Calculated properties

1. rhombohedral V₅Al₂C₃ (R3̄m, #166), Vac_Al⁰, 40-atom cell, μi = μi(pure element): HSE (remark: doubtful: it includes the strain energy of another functional's geometry) formation enthalpy 3.20 eV
2. PdNi2Al3 (P4/mmm), (101) surface, 8.3 Å film: r²SCAN specific surface energy 2.15 J m-2
3. orthorhombic In₅Al (Cmmm, #65): HSE (remark: doubtful) DOS near EF (about ±0.4 eV) 0.422 states/eV per atom
4. CsVI3 (P63/mmc), (10-10) surface, 6.9 Å film: mBEEF (remark: not the ground state) maximum spin magnetic moment on a single atom 2.703 μ_B
5. 1T-NbSe₂ (P3̄m1, #164), Y_Nb, on 1 of 9 sublattice sites: GFN1-xTB (tight binding) (remark: doubtful: it relaxed to a cell whose proportions differ from the given one's by over 8%) DOS near EF (about ±0.4 eV) 1.010 states/eV per atom
6. CdZn2SSe2 (I-4m2): HISS calculated bandgap energy 2.55 eV
7. monoclinic Ti₂Al₅ (C2/m, #12): r²SCAN atomic volume 16.3 A^3/atom
8. rhombohedral CuGePSe(112̄0) slab (R3m, #160), thickness t = 9.6 Å: DFT-LDA valence band maximum below the vacuum level 4.94 eV